Computed values

Task: estimate the r²SCAN result for K_i in cubic aluminum arsenide.
Answer: shortest K–Al bond length, q = +1 2.69 angstrom